Calculated properties

formula & space group & case & method & result \\
\hline
Os3Pd4 & C2/m & - & HSE & calculated E_gap 0.00 eV \\
VWS3Se & P3m1 & - & r²SCAN+D3(BJ)-ATM & net spin moment 0.16 μB per atom \\
Co4CP & Fddd & - & r²SCAN & density of states within about 0.4 eV of the Fermi energy 0.720 states/eV per atom \\
SnH2F2 & C2/c & - & DD-r²SCANH & calculated E_gap 8.24 eV \\
LiYbAg2Sb2 & P-3m1 & +3% biaxial strain parallel to (0001), zero out-of-plane strain & r²SCAN & average in-plane normal stress (+ tensile, − compressive) 3.827 GPa \\
Cd7ZnS6Se2 & P3m1 & - & HSE & mean atomic volume 25.7 Å³/atom \\
TiCoSi & Pnma & -1% uniaxial strain along [100] & LDA (VWN) & density of states within about 0.4 eV of the Fermi energy 0.774 states/eV per atom \\
C23H11F5Te2S2 & P-1 & - & rVV10 & mean atomic volume 12.2 Å³/atom \\